First-principles data

Q: What does r²SCAN+rVV10 give for the P42/nmc tetragonal modification of ZrO2 (pinned to the (111) surface mesh of the polar phase at -1% biaxial strain, own lowest-energy film orientation)?
A: The mean Born charge of zirconium is 5.45 e and the mean Born charge of oxygen is -2.73 e.

Task: estimate the r²SCAN+rVV10 result for m-phase ZrO2 (P21/c), uncompensated V_O site fraction 3.12% (epitaxially matched to polar-phase (111) at +2% in-plane biaxial strain, oriented to minimize its own energy, Zr32O62 cell).
Answer: mean Born charge of zirconium 5.23 e and mean Born charge of oxygen -2.70 e

Task: estimate the r²SCAN+rVV10 result for N-doped monoclinic ZrO2 (P21/c) with N on 3.12% of anion sites and charge-compensating vacancies on 1.56% of O sites (epitaxially matched to polar-phase (001) at +2% in-plane biaxial strain, oriented to minimize its own energy, Zr32O61N2 cell).
Answer: mean Born charge of zirconium 5.27 e, mean Born charge of nitrogen -3.24 e and mean Born charge of oxygen -2.66 e

Q: What does r²SCAN+rVV10 give for tetragonal (P42/nmc) HfO2 with Zr on 75% of the cation sites, with the dopants filling adjacent cation planes in turn, normal to the polar phase's a axis (stress-free, Zr24Hf8O64 cell)?
A: The mean Born charge of zirconium is 5.43 e, the mean Born charge of hafnium is 5.34 e and the mean Born charge of oxygen is -2.70 e.

Task: estimate the r²SCAN+rVV10 result for tetragonal P42/nmc HfO2 with Zr substituting 25% of the cations (cell and ions relaxed to zero stress, single Hf24Zr8O64 SQS cell).
Answer: mean Born charge of zirconium 5.38 e, mean Born charge of hafnium 5.30 e and mean Born charge of oxygen -2.66 e

Task: estimate the r²SCAN+rVV10 result for o-ZrO2 (Pca2₁, polar) with 1.56% of O sites vacant and uncompensated ((111)-oriented film, 0% biaxial strain, Zr32O63 supercell).
Answer: mean Born charge of zirconium 5.34 e and mean Born charge of oxygen -2.71 e

Task: estimate the r²SCAN+rVV10 result for tetragonal (P42/nmc) ZrO2 with N on 3.12% of the anion sites and F on 3.12% of the anion sites (Zr32O60N2F2 periodic cell, no epitaxial constraint, relaxed lattice).
Answer: mean Born charge of zirconium 5.40 e, mean Born charge of oxygen -2.71 e, mean Born charge of nitrogen -3.36 e and mean Born charge of fluorine -1.66 e

Q: What does r²SCAN+rVV10 give for (Ca, Zr)-codoped w-Al0.75Sc0.25N with Ca on 2.08% and Zr on 2.08% of cation sites (cell and ions relaxed to zero stress, single Al34Sc12ZrCaN48 SQS cell)?
A: The average Born effective charge of Zr perpendicular to the c axis is 3.97 e, the mean Born effective charge of zirconium parallel to the c axis is 4.38 e, the average Born effective charge of N perpendicular to the c axis is -2.73 e and the mean Born effective charge of nitrogen parallel to the c axis is -2.88 e.

Q: What does r²SCAN+rVV10 give for tetragonal P42/nmc ZrO2 with N occupying 6.25% of anion sites and compensating V_O on 3.12% of O sites (Zr32O58N4 periodic cell, no epitaxial constraint, relaxed lattice)?
A: The mean Born charge of zirconium is 5.42 e, the mean Born charge of oxygen is -2.75 e and the mean Born charge of nitrogen is -3.45 e.

Q: What does r²SCAN+rVV10 give for m-phase ZrO2 (P21/c), uncompensated V_O site fraction 4.69% (Zr32O61 periodic cell, no epitaxial constraint, relaxed lattice)?
A: The mean Born charge of zirconium is 5.15 e and the mean Born charge of oxygen is -2.70 e.

Q: What does r²SCAN+rVV10 give for monoclinic (P21/c) ZrO2 with S on 3.12% of the anion sites (stress-free, Zr32O62S2 cell)?
A: The mean Born charge of zirconium is 5.32 e, the mean Born charge of oxygen is -2.68 e and the mean Born charge of sulfur is -2.02 e.

Task: estimate the r²SCAN+rVV10 result for polar orthorhombic (Pca21) HfO2 with Zr on 25% of the cation sites, with the dopants filling adjacent cation planes in turn, normal to the polar phase's c axis (stress-free, Hf24Zr8O64 cell).
Answer: mean Born charge of zirconium 5.31 e, mean Born charge of hafnium 5.23 e and mean Born charge of oxygen -2.62 e